- In3Al2P3As2 [R3m, rhombohedral]: DFT (PBE) volume per atom 25.3 Å³/atom
- xenotime yttrium(III) phosphate: DFT (PBEsol) (remark: doubtful) harmonic mean of the directional hole effective masses 2.761 mₑ
- TaWMo2 [Cmm2, orthorhombic], (0 1 0) face, 4.6 Å slab: MACE-MPA-0 (machine-learned potential) E_surf 2.72 J/m^2
- hexagonal GeSb4Te7 [P-3m1], neutral Te vacancy (site 3 of 4), 36-atom cell: DFT (PBE) average outward relaxation of the first-neighbor shell around the defect -0.104 angstrom, largest displacement of a host atom 0.126 angstrom
- Hf2ZrS3Se3, neutral S-on-Se antisite (next to 1 Hf and 2 Zr) in a sheet, 27-atom cell, from the pure elements: r2SCAN meta-GGA (remark: doubtful: it includes the strain energy of another functional's geometry) formation energy E_f -0.41 eV
- CdZnSeTe [P3m1], neutral Cd vacancy, 36-atom cell, from the pure elements: DFT (PBEsol) formation energy E_f 2.69 eV
- Sn2SSe [Pmn21, orthorhombic]: vdW-DF (remark: doubtful: it includes the strain energy of another functional's geometry) E_form -0.51 eV per atom
- Bi4SeS [P-3m1, trigonal], neutral V(S), 36-atom supercell, referenced to the pure elements: PBE+D3(BJ) formation energy E_f 1.18 eV
- WMoS2Se2 [P3m1, trigonal]: rev-vdW-DF2 unit-cell parameter a 3.234 angstrom, unit-cell parameter c 12.73 angstrom
- Mg5HgSTeSe4 [Cm, monoclinic]: MACE-MPA-0 (machine-learned potential) E_form -1.03 eV per atom
- Co2HfSi2 [I4/mmm, tetragonal], (1 0 0) face, 7.4 Å slab: DFT (PBE) (remark: doubtful: it includes the strain energy of another functional's geometry) E_surf 2.57 J/m^2
- G-phase MnAl12, Si(Al), 1 in every 24 substituted: r2SCAN meta-GGA DOS near EF (about ±0.4 eV) 0.277 states/eV per atom